Calculated properties

MgB₄(001) (Pnma), 14.8 Å film; TPSS; WF: 3.58 eV
MnCo₄Pd(110) (P2/m), 6.6 Å film; hybrid DFT (HSE06); WF: 4.21 eV
WCo2Ni, (100) film, about 9 Å thick ({110} on the underlying tetragonal axes), with Pt for the outermost Co; DFT (PBEsol); WF: 5.37 eV
Mn2CoAl (P4mm), (110) surface, 8.0 Å film; hybrid DFT (HSE06); WF: 4.40 eV
TiPd₂(001) (I4/mmm), 17.2 Å film; r2SCAN+SOC; WF: 4.60 eV
LaIn6 (P4/nbm), (101) surface, 7.8 Å film; DFT (PBEsol); WF: 4.02 eV
CoCuSn₄(101) (P4/mmm), 14.4 Å film; DFT (LDA); WF: 4.46 eV
Ba4Ag2O (P21/m), (100) surface, 14.6 Å film; BEEF-vdW; WF: 2.45 eV
SrTaIr₂Al(100) (I4̄m2), 8.4 Å film; vdW-DF-cx; WF: 3.22 eV
CuSnSb(110) (F4̄3m), 4.6 Å film; r2SCAN+SOC; WF: 4.50 eV
Zr₃Se₄Te₂, substitutional S impurity at the Te site (S_Te) in a sheet, 25% S; DFT (PBEsol); WF: 5.11 eV
Ti₅MnRh₄(101) (P4/mmm), 8.7 Å film; DFT (r2SCAN) (remark: doubtful); WF: 3.94 eV
Ti₅In(101̄0) (P6̄2m), 8.7 Å film; DFT (PBEsol); WF: 3.24 eV
Hf2CBi (P63/mmc), (11-20) surface, 5.1 Å film; hybrid DFT (HSE06); WF: 3.99 eV
CaLa4Au5, (110) film, about 10 Å thick ({110} on the underlying cubic axes), with Li for the outermost Ca; DFT (r2SCAN); WF: 2.77 eV
Hf₂Zr₂NbN₅(110) (I4mm), 9.0 Å film; hybrid DFT (HSE06) (remark: doubtful); WF: 2.10 eV
Ti6PtGe2 (P-62m), (10-10) surface, 6.2 Å film; DFT (PBEsol); WF: 4.19 eV
CaMgAuIn, slab model of the (110) surface, about 12 Å thick (on the ordered crystal's own axes), with Al for the outermost In; DFT (PBEsol); WF: 3.88 eV
NbV₄Mn₅(101) (P4/mmm), 8.5 Å film; DFT (PBEsol); WF: 4.05 eV
Li2PtO3 (C2/m), (010) surface, 9.0 Å film; r2SCAN+rVV10; WF: 5.31 eV
Y₃Cu₂(110) (Cmmm), 12.7 Å film; mBEEF; WF: 3.21 eV
Sc₂Al₃Ge₂, slab model of the (100) surface, about 10 Å thick (on the ordered crystal's own axes); WC; WF: 4.00 eV
Ti₂Te₃(100) (C2/m), 12.0 Å film; DFT (r2SCAN) (remark: doubtful: the differences between the cells may be largely numerical noise or rounding); WF: 4.45 eV
ScIrO₄(001) (P2₁/c), 10.5 Å film; r2SCAN+rVV10; WF: 5.68 eV
La₃Pt₂In₃(101̄0) (P6̄2m), 6.7 Å film; hybrid DFT (HSE06); WF: 2.87 eV
Nb₃MoRu₂(110) (P4/mmm), 9.0 Å film; DFT (PBEsol); WF: 4.60 eV
PdAu₂Sn₂Sb₂(110) (C2/m), 11.8 Å film; HISS+SOC; WF: 4.61 eV
Rh4Zn3Sb (I4/mmm), (100) surface, 10.8 Å film; DFT (LDA); WF: 4.71 eV
YPd2Sn2 (P4/nmm), (100) surface, 8.8 Å film; DFT (PBEsol); WF: 4.29 eV
CaY₂Au₂CuIn₃(110) (Amm2), 5.4 Å film; DFT (PBEsol); WF: 3.52 eV
Rh5Ge2Si (Pbam), (100) surface, 5.4 Å film; DFT (PBEsol); WF: 4.63 eV
MgAuIn (F-43m), (110) surface, 6.8 Å film; DFT (LDA); WF: 4.09 eV